Calculated properties

[RPBE on rescaled r²SCAN geometries] W2N [I41/amd], free-standing 0.64 nm thick (100) film, 3 atomic layers (remark: not checked against measurements): excess energy over the bulk crystal (0 K) = 0.430 eV/atom, excess energy per nominal surface area (0 K) = 1.80 J/m²
[DD-RSH-CAM] monoclinic Al7BN8 [Cm], Bi replacing Al, ordered compound, not a random alloy, Wyckoff site 4b, 4 × N at d_avg = 1.88 Å (remark: the carriers may be the host's own; a charge may not be stable): lowest stable charge = -2 e
[r²SCAN] ditantalum carbide [P-3m1], fluorine interstitial migration, highest saddle point for 3D diffusion, F coordinated by 4 Ta and 1 C, host C displaced from lattice sites (remark: rough, from a coarse k-mesh): relaxation volume = 13.1 Å³
[HSE06 on r²SCAN geometries] a-GaZnO (Ga:Zn = 2:1), Zn atom (bonded to 4 O at 1.95 to 2.11 Å), quenched structure 5, no defects (remark: such values missed their lab check; a learned potential made the glass): quadrupole coupling C_Q of ⁶⁷Zn = 25.2 MHz
[transition-state theory with Eckart tunneling on PBE0-D3(BJ)//ωB97X-D3(BJ)] the gas-phase ligand exchange MoO2(acac)2 + SiH3N(CH3)2 → MoO2(N(CH3)2)(acac) + SiH3OC(CH3)(CHC(CH3)(O)), acac: acetylacetonate (remark: not checked against measurements): log10 of the rate constant in cm³ molecule⁻¹ s⁻¹ (100 °C, high-pressure limit) = -29.1, log10 of the rate constant in cm³ molecule⁻¹ s⁻¹ (200 °C, high-pressure limit) = -26.6, log10 of the rate constant in cm³ molecule⁻¹ s⁻¹ (300 °C, high-pressure limit) = -25.0, log10 of the rate constant in cm³ molecule⁻¹ s⁻¹ (400 °C, high-pressure limit) = -23.9
[DD-PBE0 on HSE06 geometries] wurtzite AlN [P63mc], Ru on Al's site, charge -1, spin 1, about C3v symmetry, nucleus: Al with 4 N at 1.88 to 1.90 Å, 5.41 Å from the atom with the most spin, mean of 3 alike (remark: the ground state is unsure): quadrupole coupling eQVzz/h of ²⁷Al = 2.10 MHz, net spin on the atom (in its Voronoi cell) = 0.001 electrons
[r²SCAN] BN [F-43m], Br on N's site: unpaired electrons (charge +2) = 0.0, unpaired electrons (charge +1) = 1, unpaired electrons (charge 0) = 0.0, unpaired electrons (charge -1) = 1, local moment on the Br atom (charge +1, in its PAW sphere) = 0.02 μB, local moment on the Br atom (charge -1, in its PAW sphere) = 0.04 μB
[r²SCAN+rVV10] amorphous SiO2 surface bearing 4.1 OH groups per nm², reaction O-H* + O-Sb(NMe2)2* → (O)2Sb(NMe2)* + HNMe2 (later ligand exchange; following O-H* + Sb(NMe2)3 → O-Sb(NMe2)2* + HNMe2; the grafted Sb is bonded to one O of the surface), A = 1.45 nm² per surface cell (remark: not checked against measurements; may be largely strain; one patch of a glass that a learned potential made): reaction energy (to the separated products) = 0.82 eV, reaction energy (to the adsorbed products, before desorption) = -0.02 eV, desorption energy of the gaseous product = 0.85 eV
[LC-ωPBE-D3(BJ)/SMD//B3LYP-D4] Si-O bond breaking by the H3PO4/H3O⁺ pair in the water-solvated Si(CH3)(OH)2-OSiH3 cluster model of a low-dielectric-constant organosilicate, associative mechanism, 3 additional explicit waters, preformed etchant complex at 1 mol/L (remark: this method missed its lab check): Gibbs energy barrier at 25 °C (largest rise from the reactants or any minimum reached first) = 81.8 kJ/mol, log10 of the Eyring rate per bond in s⁻¹ (25 °C, 1 mol/L of preassociated etchant) = -1.5
[non-spin-polarized r²SCAN+rVV10//rev-vdW-DF2] the reaction Al(acac)Cl* → Al(acac)* + Cl* on RuAl(110), acac: acetylacetonate (remark: the same calculation in rev-vdW-DF2 missed its lab check; these minima needn't be the lowest): forward barrier from the local minimum just before the transition state = 0.225 eV, reverse barrier from the local minimum just after the transition state = 0.110 eV
[r²SCAN+rVV10] Er-doped tetragonal (P42/nmc) Hf0.5Zr0.5O2 with Er on 6.25% of cation sites and compensating vacancies on 1.56% of O sites, on a (001) polar-phase template at -2% epitaxial strain, in its own energetically favored orientation, one Hf15Zr15Er2O63 quasirandom configuration (remark: this method missed its lab check): energy relative to the polar Pca21 film = 10.1 meV per formula unit
[HSE] oxygen vacancy with incorporated fluorine near the interface between amorphous Al2O3 and the amorphous SiO2 beneath it, in the amorphous Al2O3, 2.1 Å away from interface 1 (remark: one site in one model; shallow levels aren't counted; includes a wider rearrangement of the stack): stable charge with the Fermi level at the VBM of amorphous Al2O3 = 1 e, stable charge with the Fermi level at the CBM of amorphous Al2O3 = -1 e